DFT results

According to r2SCAN meta-GGA, L10 AuCu in No. 123 (+2% uniaxial strain along [100]) has a calculated electronic band gap of 0.00 eV.
According to r2SCAN meta-GGA, ordered Sr0.5Ca0.5MoO4 in No. 82 (remark: doubtful) has a hole effective mass (harmonic mean over directions) of 2.346 mₑ.
According to r2SCAN meta-GGA, ordered Cd0.125Zn0.875Se0.25Te0.75 in No. 25 (+1.6% biaxial strain in the (010) plane, other dimensions held) has a strain energy of 5.176 meV per atom and an average in-plane stress (tensile positive) of 1.801 GPa.
According to DFT-LDA, KAuCdS2 in P2/c has a calculated lowest direct bandgap of 2.310 eV.